Crystal & Case & Theory & Remark & Stable charge state q for any EF in the a-Si₃N₄ gap [e] \\
\hline
an N dangling bond (backed by two Si) with O in place of the N near the interface of SiO2 on Si3N4 & 0.4 Å into the amorphous Si3N4 from interface 1 & DFT-r2SCAN & one site in one model; shallow levels aren't counted & 0.00 \\